First-principles data

monoclinic HfO2 [P21/c], Si on Hf's site next to Y on Hf's site, charge 0, spin 1/2, about C1 symmetry, nucleus: Hf with 7 O at 2.05 to 2.23 Å, 2.16 Å from the atom with the most spin by r2SCAN on HSE06 geometries (remark: a lower, rearranged state exists) -> site spin magnetisation (Voronoi-cell integration) -0.005 electrons
β-SiC, silicon on the carbon site (SiC), 3C polytype, charge +1, spin 1/2, about Cs symmetry, nucleus: Si with 3 C at 1.85 Å and 1 Si at 2.24 Å, 2.24 Å from the atom with the most spin by DD-PBE0 on HSE06 geometries -> site spin magnetisation (Voronoi-cell integration) 0.132 electrons